Calculated properties

Task: estimate the r²SCAN+rVV10 result for Ag2TiSnO6 in Pn-3, cubic.
Answer: atomic volume 11 A^3/atom

Q: What does r²SCAN+DMFT at 600 K with a fixed double counting give for Ti5Mn7Sn4 in P-43m, cubic (double counting: fixed, bands: r2scan, kelvin: 600)?
A: The magnetic-ion contribution to the states at the poorer edge of the DMFT gap (0 if there is no gap or a wide band sets it) is 0.00 %.

Q: What does r²SCAN+U give for Sr2ZnCoO4 in P3_121, trigonal?
A: The computed bandgap energy is 2.1 eV.

Task: estimate the r²SCAN+U result for Mg11Mn7Fe2GaRhGe8O40 in R3m.
Answer: crystal density 4.86 g/cc and decomposition energy (negative if stable) 26 meV per atom

Task: estimate the DFT (r2SCAN) result for SrAgNbO4 in Cmme.
Answer: crystal density 5.59 g/cc, decomposition energy (negative if stable) 96 meV per atom and crystal binding energy relative to isolated atoms 5.66 eV atom⁻¹

Task: estimate the DFT-PBEsol result for Ba2NiThO6 in Fm-3m, cubic (compare: mixture).
Answer: volume V from the PBE functional revised for solids (PBEsol) 14.07 A^3/atom and PBEsol formation enthalpy ΔHf at 0 K -2.550 eV atom⁻¹

Task: estimate the DFT (r2SCAN) result for Au2TiSi in Cmcm.
Answer: formation energy from the elements -0.4 eV atom⁻¹

Q: What does hybrid DFT (HSE06) give for KSrMg2CoFe7O16 in P1, triclinic?
A: The atomic volume is 12 A^3/atom.

Q: What does DFT (r2SCAN) give for Mo4NH2(121) surface in Pbam, orthorhombic?
A: The E_surf is 2.3 J/m2.

Task: estimate the r²SCAN+rVV10 result for IrIBr2 in C2/m, monoclinic (no spin).
Answer: formation energy from the elements -0.3 eV atom⁻¹

Q: What does DFT (r2SCAN) give for Pa2GeS in I4_1/amd, tetragonal?
A: The crystal density is 10.25 g/cc, the decomposition energy (negative if stable) is 6 meV per atom, the crystal binding energy relative to isolated atoms is 6.05 eV atom⁻¹ and the total DOS at the Fermi energy is 0.81 per eV per atom.

Q: What does DFT (r2SCAN) give for MnRu2Ga2Ge in P4mm, tetragonal?
A: The crystal density is 9.34 g/cc, the decomposition energy (negative if stable) is 113 meV per atom, the crystal binding energy relative to isolated atoms is 4.49 eV atom⁻¹ and the total DOS at the Fermi energy is 0.37 per eV per atom.

Task: estimate the DFT (r2SCAN) result for Ag3B2 in P-1.
Answer: formation energy from the elements 0.1 eV atom⁻¹

Q: What does r²SCAN+rVV10 give for cadmium telluride(01-12) surface in P-3m1, trigonal?
A: The E_surf is 0.2 J/m2.

Task: estimate the DFT (r2SCAN) result for the (10-13) surface of BeWN2 in P63mc (remark: may be polar).
Answer: E_surf 2.9 J/m2

Q: What does r²SCAN+rVV10 give for AgHgGa3Sb4 in P-43m, cubic?
A: The atomic volume is 28 A^3/atom.

Task: estimate the diffusion Monte Carlo on cohesion (with LDA's fixed nodes, against r²SCAN+rVV10) result for SrBC2 in P2_1/c, monoclinic.
Answer: DMC correction to E_coh -0.22 eV atom⁻¹

Task: estimate the r²SCAN+DMFT at 600 K with a fixed double counting result for Mn2Co5Sn in Amm2, orthorhombic (double counting: fixed, kelvin: 600).
Answer: magnetic-ion contribution to the states at the poorer edge of the DMFT gap (0 if there is no gap or a wide band sets it) 0.00 %

Q: What does r²SCANh give for LiAlH4 in Pnc2?
A: The magnetic moment is 0.0 μB/atom.

Task: estimate the r²SCAN+rVV10 result for LaGeP2 in P-1.
Answer: atomic volume 24 A^3/atom

Q: What does DFT (r2SCAN) give for HfIr12In3B2 in P-4m2, tetragonal?
A: The magnetic moment is 0.0 μB/atom.

Q: What does DFT (r2SCAN) give for the (211) surface of Mn2NbSb in I4/mmm?
A: The WF is 4.3 eV.

Q: What does DFT (r2SCAN) give for SrCo2NbN3 in Cmcm, orthorhombic?
A: The formation energy from the elements is -0.6 eV atom⁻¹.

Q: What does DFT (r2SCAN) give for Mo3Co in Pm-3n, cubic?
A: The bulk modulus B is 249 GPa.